Computed values

AgS in C2/c, -0.8% biaxial strain in the (001) plane / DFT-PBEsol / maximum first-shell bond length around sulfur: 2.514 Å / relative change in the (001) interplanar spacing: 0.948 %
W2MoReS8 in Pmm2, +1.5% biaxial strain in the (010) plane / PBE+D3(BJ) / maximum first-shell bond length around sulfur: 2.443 Å
WSeS in Cm, -1% biaxial strain in the (001) plane / PBE+D3(BJ) / maximum first-shell bond length around sulfur: 2.402 Å / relative change in the (001) interplanar spacing: 0.540 %
Sc2S3 in C2/m, +1% uniaxial strain along [010] / DFT-PBE / maximum first-shell bond length around sulfur: 2.644 Å / avg. transverse strain εT: -0.222 %
Li3V3S5Se in Cm, -1.5% biaxial strain in the (001) plane / DFT-PBEsol / maximum first-shell bond length around sulfur: 2.660 Å / relative change in the (001) interplanar spacing: 1.258 %
Pb2SnS2Se in Imm2, -3% biaxial strain in the (001) plane / DFT-PBEsol / maximum first-shell bond length around sulfur: 2.961 Å / relative change in the (001) interplanar spacing: 2.389 %
SrCoOS in Pmmm, at 6 GPa / DFT-PBE / maximum first-shell bond length around sulfur: 2.195 Å / relative change in volume ΔV/V0: -7.857 %
Hf2SSe2Te in Cm, -1.2% uniaxial strain along [001] / PBE+D3(BJ) / maximum first-shell bond length around sulfur: 2.546 Å / avg. transverse strain εT: 0.219 %
Ag2MgHgAs2S6 in P1, +0.75% uniaxial strain along [100] / DFT-r2SCAN / maximum first-shell bond length around sulfur: 2.890 Å / avg. transverse strain εT: -0.240 %
CdZn5S6 in Cm, +2.4% biaxial strain in the (100) plane / DFT-PBE / maximum first-shell bond length around sulfur: 2.567 Å / relative change in the (100) interplanar spacing: -1.917 %
FeSeS in Pmn21, -1.2% biaxial strain in the (100) plane / DFT-PBEsol / maximum first-shell bond length around sulfur: 2.397 Å / relative change in the (100) interplanar spacing: 0.692 %
Co2NiSn2S2 in C2/m, -1% uniaxial strain along [001] / DFT-PBEsol / maximum first-shell bond length around sulfur: 2.154 Å / avg. transverse strain εT: 0.283 %
TaMo3S8 in Imm2 / PBE+D3(BJ) / maximum first-shell bond length around sulfur: 2.441 Å
MnReS4 in P-1, -1.5% uniaxial strain along [001] / PBE+D3(BJ) / maximum first-shell bond length around sulfur: 2.467 Å / avg. transverse strain εT: 0.353 %
HfSnS4 in Cmmm, +0.75% uniaxial strain along [100] / DFT-PBEsol / maximum first-shell bond length around sulfur: 2.636 Å / avg. transverse strain εT: -0.102 %
TlTi5S8 in C2/m, -1.2% biaxial strain in the (001) plane / DFT-r2SCAN / maximum first-shell bond length around sulfur: 2.519 Å / relative change in the (001) interplanar spacing: 1.090 %
HfPtS4 in P2/m, -1.5% biaxial strain in the (100) plane / r2SCAN+D3(BJ) / maximum first-shell bond length around sulfur: 2.524 Å / relative change in the (100) interplanar spacing: 1.258 %
SnPtS2Se2 in Pm, at 8 GPa / PBE+D3(BJ) / maximum first-shell bond length around sulfur: 2.576 Å / relative change in volume ΔV/V0: -12.20 %
NiTi2S2Se2 in Cm, -2% uniaxial strain along [100] / DFT-PBEsol / maximum first-shell bond length around sulfur: 2.486 Å / avg. transverse strain εT: 0.539 %
ordered ZnS0.875Se0.125 in Pm, +3% uniaxial strain along [010] / DFT-PBE / maximum first-shell bond length around sulfur: 2.393 Å / avg. transverse strain εT: -0.855 %
WReS2Se2 in Pm, +1.5% biaxial strain in the (001) plane / PBE+D3(BJ) / maximum first-shell bond length around sulfur: 2.443 Å / relative change in the (001) interplanar spacing: -0.977 %
NiGa2S4 in C2/m, +0.5% uniaxial strain along [010] / rev-vdW-DF2 / maximum first-shell bond length around sulfur: 2.395 Å / avg. transverse strain εT: -0.123 %
TaW3S8 in Pmm2, -2% biaxial strain in the (010) plane / r2SCAN+D3(BJ) / maximum first-shell bond length around sulfur: 2.433 Å / relative change in the (010) interplanar spacing: 0.631 %
ZrPtS4 in P2/m, -1% biaxial strain in the (100) plane / PBE+D3(BJ) / maximum first-shell bond length around sulfur: 2.546 Å / relative change in the (100) interplanar spacing: 0.823 %